Task: estimate the HSE06 ΔSCF on r2SCAN+rVV10 geometries result for a C atom (bonded to 3 H and N; C-N 1.46 Å; one of 4 alike) of intact adsorbed Hf(NMe2)4 on ZnO(0001) (wurtzite, hydroxylated, 5.6 bridging OH/nm²) (adsorbate coverage of 0.92 per nm²) (remark: its lab check passed, but had no case like this; the slab has an unscreened polarization field; the slab's own field lowers the top's lines by roughly 0.2 eV against the substrate's; a bond of the surface opens).
Answer: core-level C 1s binding energy (from the vacuum level of the adsorbate-free surface, calibrated to one measured line) 288.55 eV

Task: estimate the rev-vdW-DF2 result for an ordered monolayer of the amine C8H19N (R-NH2 → RNH2*, R = octyl) on pristine (0001) facet of Re (molecules packed at 3.81 per nm², 1 to a cell) (remark: this kind of calculation missed its lab check; such tilts were far too large).
Answer: tilt of the tails from the surface normal 49 degrees

Task: estimate the rev-vdW-DF2 result for the band of the antisymmetric Zn-O stretch of O bonded to Al and two Zn (one mode per cell) at the reacting site after the step O-AlCl2* + H2O → O-AlCl(OH)* + HCl (earlier: AlCl3 monomer binds at O-H and loses Cl as HCl) on a-InGaZnO<sub>4</sub> surface at a coverage of 6.9 OH/nm² (simulation cell of 1.2 nm²) (remark: one small patch, and a learned potential made the glass; the product may have lower forms).
Answer: mean length of the stretching bonds 1.951 Å

Task: estimate the HISS result for an In dangling bond (backed by two P and one O) with Si in place of the In near the interface of Al2O3 on In-terminated InP(001) (in InP, 0.3 Å from the lower cation-terminated InP(001)/Al<sub>2</sub>O<sub>3</sub> interface (no. 2)) (remark: one site in one model; one charge is only metastable; the defect moves or rebonds away from this site; the same calculation in HSE06 missed its lab check).
Answer: transition level above valence band of InP (+1/-2) 2.36 eV and transition level above valence band of InP (-1/-2) 2.27 eV

Q: What does RPBE on rescaled r2SCAN geometries give for an unsupported 3.08-nm-thick nanosheet with (001) faces, made of Pt<sub>2</sub>Si (space group I4/mmm) (21-atomic-layer slab, Si termination on both surfaces, 300 K, current ∥ [010]) (remark: not checked against measurements)?
A: The ballistic conductance per width (Fermi level shifted by -0.2 eV) is 15.7 G₀/nm, the ballistic conductance per width (Fermi level shifted by -0.1 eV) is 14.9 G₀/nm, the ballistic conductance per width (Fermi level shifted by +0.1 eV) is 14.5 G₀/nm and the ballistic conductance per width (Fermi level shifted by +0.2 eV) is 14.4 G₀/nm.

Q: What does r2SCAN+rVV10 give for rock salt Zn0.67Mg0.33O with Se on 4.17% of the anion sites (zero stress, one Zn<sub>32</sub>Mg<sub>16</sub>O<sub>46</sub>Se<sub>2</sub> special quasirandom structure (SQS))?
A: The effective coordination number of Zn is 5.6, the mean bond length of Zn is 2.138 Å, the effective coordination number of Mg is 6.0, the mean bond length of Mg is 2.115 Å, the effective coordination number of O is 5.8 and the mean bond length of O is 2.124 Å.

Q: What does transition-state theory with Eckart tunneling on CCSD(T)//ωB97X-D3(BJ) give for MoF<sub>6</sub> + PH<sub>3</sub> → Mo(PH<sub>2</sub>)F<sub>5</sub> + HF (gas-phase protonolysis) (remark: the same calculation in ωB97M-V missed its lab check on rates; its basis overbinds saddles with such heavy atoms, so the barrier is probably too low)?
A: The log10 of the rate constant in cm³ molecule⁻¹ s⁻¹ (100 °C, high-pressure limit) is -31.1, the log10 of the rate constant in cm³ molecule⁻¹ s⁻¹ (200 °C, high-pressure limit) is -27.3, the log10 of the rate constant in cm³ molecule⁻¹ s⁻¹ (300 °C, high-pressure limit) is -24.8 and the log10 of the rate constant in cm³ molecule⁻¹ s⁻¹ (400 °C, high-pressure limit) is -23.0.

Task: estimate the rev-vdW-DF2 result for adsorbed NbF<sub>5</sub> on the silicon-terminated (10-12) surface of NbSi<sub>2</sub> already bearing 6.5 CH<sub>3</sub> per square nanometer (A = 1.53 nm²) (remark: this method missed its lab check on clean surfaces; the surface itself rearranges; an adsorbed state may be short-lived; a ligand has nearly left the adsorbed molecule; may include a further rebuilding of the surface; it binds differently on the clean surface).
Answer: change in adsorption energy from the clean surface (positive if weaker) 0.26 eV

Task: estimate the RPBE//rev-vdW-DF2 result for the reaction Si2Cl6* → 2 SiCl3* on Si-terminated CoSi2(111) precovered with 2.7 (EtCp) per nm² (1.49 nm² cell) (remark: only an estimate, as no saddle converged; the clean surface's cell may differ in width; the clean surface's value is doubtful; it binds differently on the clean surface).
Answer: energy of the transition state less that on the clean surface, both relative to the gas 0.29 eV

Task: estimate the r2SCAN+rVV10 with PBEsol's Born charges and ε∞ result for perovskite KTaO3 with 6 Nb for Ta in 8 formula units (one quasi-random cell, stress-free, space group Cm, pseudocubic axes a ≤ b ≤ c, single domain at 0 K and fixed strain) (remark: this method missed its lab check; functionals disagree over twofold along one direction; the cell is polar, so this may be a frozen ferroelectric's response; one mode may be slightly unstable; the soft mode is very sensitive to the pseudopotentials).
Answer: lowest principal static permittivity 45.5, middle principal static permittivity 71.6 and highest principal static permittivity 83.9

Task: estimate the HSE06 on r2SCAN+rVV10 geometries result for monoclinic P21/c HfO<sub>2</sub> with 6.25% cation-site Er doping and 1.56% of O sites vacant for charge compensation (in-plane lattice fixed to the polar phase's (111) plane at +2% biaxial strain, most stable orientation of this phase, one Hf<sub>30</sub>Er<sub>2</sub>O<sub>63</sub> special quasirandom structure) (remark: not checked against measurements; 4f levels left out).
Answer: highest filled level relative to the polar Pca21 film's (aligned at the anions) -0.16 eV and lowest empty level relative to the polar Pca21 film's (aligned at the anions) 0.11 eV

Task: estimate the PBEsol on r2SCAN geometries result for an interstitial Ni atom in RuSi (space group Pm-3m) (remark: not checked against measurements).
Answer: solution energy (against bulk Ni) 5.57 eV

Q: What does harmonic transition-state theory on rev-vdW-DF2 give for the reaction Al(CH3)3Cl* → Al(CH3)3* + Cl* on Ru(0001) (remark: this method missed its lab check on barriers; a bond is so stretched that an adsorbate may be little more than its pieces; only an estimate, as no saddle converged)?
A: The log10 of the forward rate constant in s⁻¹ (200 °C) is 10.2, the log10 of the forward rate constant in s⁻¹ (300 °C) is 10.7 and the log10 of the forward rate constant in s⁻¹ (400 °C) is 11.0.

Q: What does rev-vdW-DF2 give for Ir(MeCp)(chd) adsorbed on Ir(211) precovered with 7.7 CO per nm² (1.82 nm² cell, chd: 1,3-cyclohexadiene) (remark: this method missed its lab check on clean surfaces; an adsorbate's ring lies on the surface, and has nearly left its metal; an adsorbed state may be short-lived)?
A: The change in adsorption energy from the clean surface (positive if weaker) is 3.18 eV.

Task: estimate the rev-vdW-DF2//r2SCAN+rVV10 result for the etch step *GeF + HF(g) → *GeF-F + H (on 1 O) (HF splitting its H-F bond) on rutile GeO<sub>2</sub>(110) fluorinated to 5.6 terminal F and 5.6 bridging F per nm² (in-plane cell area of 1.07 nm²) (remark: not checked against measurements; other bonds change too; sensitive to the slab's thickness).
Answer: activation barrier (from the adsorbed state) 1.97 eV, transition-state energy (relative to the separated reactants) 1.71 eV and reverse barrier 0.57 eV

Task: estimate the r2SCAN on r2SCAN+rVV10 geometries result for a surface Rh atom (bonded to 9 Rh, and to F of the adsorbate; level with the adsorbate-free surface's top heavy atom; one of 6 alike) beside the adsorbed product of the step WF5* → WF4* + F* (earlier: WF6 dissociates at its bond to F) on pristine rhodium (111) substrate (adsorbate coverage of 1.01 per nm²) (remark: the product may have lower forms).
Answer: Bader charge of Rh (ground state) 0.13 e, Bader charge of Rh (with the core hole, counting its charge) 0.00 e and range of the initial-state Rh 3d5/2 shifts over the like atoms (highest less lowest) 0.06 eV